First-principles data

Task: estimate the DD-r2SCAN result for interstitial H next to interstitial H in monoclinic HfO2 [P21/c] (net spin 0 μB at charge +2 and 1 μB at charge +1) (remark: one charge is never the lowest (negative U); the pair isn't bound at some charges; from an extrapolated curve; such barriers missed their lab check, and real ones can be far lower).
Answer: classical capture barrier from the configuration-coordinate curves (electron capture at charge +2) 0.00 eV and Marcus capture barrier (electron capture at charge +2) 0.01 eV